Simulation summary

* tetragonal AgZn2Zr3 [P4/mmm], ε_biax = +1.6% in the (001) plane: LDA calculated bandgap 0.0 eV
* triclinic MoNbW8 [P-1], ε_biax = -1.5% in the (001) plane: HSE12s+SOC calculated bandgap 0.0 eV
* hexagonal CuRbSe [P63/mmc]: HSE06 calculated bandgap 1.3 eV
* BaCaS2 [P63/mmc]: HSE06 calculated bandgap 3.0 eV